Computed values

| crystal | symmetry | case | method | remark | result |
|---|---|---|---|---|---|
| monoclinic ordered TaZrSi1.5Ge0.5 | Pm | - | MACE-MPA-0 (machine-learned potential) | doubtful: it relaxed to a cell whose proportions differ from the given one's by over 8% | ΔH_f -0.40 eV/atom |
| MoTe2 | - | sheet, two layers, parallel, Te over Te | DFT (r2SCAN) | - | valence band maximum below the vacuum level 4.98 eV |
| cubic TiWCo4 intermetallic | F-43m | - | MACE-MPA-0 (machine-learned potential) | - | ΔH_f -0.12 eV/atom |
| tetragonal CsSnBrICl | P4/mmm | superlattice with a 1 + 1 repeat | DFT-PBEsol | - | ΔH_f -1.28 eV/atom |
| tin selenide (SnSe2) | - | nanosheet, two monolayers in the same orientation, selenium above tin | PBE+D3(BJ) | - | valence band maximum below the vacuum level 5.93 eV |
| orthorhombic barium strontium bismuth antimonide (Ba3SrBiSb) | Pmmm | superlattice with a 2 + 2 repeat | DFT-PBE | - | electronic density of states near the Fermi level (within about 0.4 eV) 0.528 states/eV per atom |
| cubic VW intermetallic | Pm-3m | superlattice with a 1 + 1 repeat | PET-OMat-S (machine-learned potential) | - | volume 14.7 Å^3/atom |
| Ba6PNBi2 | P-3m1 | 1 + 1 superlattice | hybrid DFT (HSE06) | - | calculated VBM–CBM gap 0.84 eV |
| monoclinic ordered Rb0.5Na0.5HO | Pm | - | PBEsol+D3(BJ) | - | average electron effective mass 0.47 m₀ |
| LiGaSeS | P2/m | 1 + 1 superlattice | DFT-PBEsol | - | direction-averaged hole mass m_h (harmonic mean) 0.429 m₀ |
| tetragonal Fe2Ni2Co intermetallic | P4/m | superlattice with a 1 + 1 repeat | DFT-PBEsol | - | ρ_calc 8.943 g/cm3; mean nearest-neighbour distance 2.455 Å; cell parameter a 5.537 Å; lattice parameter c 3.488 Å; mean Fe–neighbor distance (8 nearest neighbors) 2.468 Å; mean Ni–neighbor distance (8 nearest neighbors) 2.458 Å |
| tantalum sulfide (TaS2) | - | nanosheet, 2L, θ = 0°, S-over-hollow registry | DFT (LDA) | - | workfunction 6.27 eV |